Calculated properties

Calculations on Al(Me-amd)Cl adsorbed on Al/Co-terminated CoAl(110) (Me-amd: N,N'-dimethylacetamidinate) with rev-vdW-DF2 yield a closest Al(ads)–Co(surf) contact of 2.29 Å, a shortest bond from adsorbate Al to surface Al of 3.06 Å, a closest Cl(ads)–Co(surf) contact of 2.43 Å, a r(Al–N) within the adsorbate of 1.93 Å, a r_max(C–N), adsorbate-internal bonds of 1.45 Å and a r(Al–C) within the adsorbate of 2.34 Å.